Simulation summary

B₆Nb₂W (R3̄m, rhombohedral) / rSCAN / DOS within ~0.2 eV of E_F: 0.396 states/eV per atom
D022 Al₃Nb (I4/mmm, tetragonal) / r²SCAN (remark: without LO-TO splitting) / maximum zone-center phonon frequency (no LO-TO splitting): 366 cm-1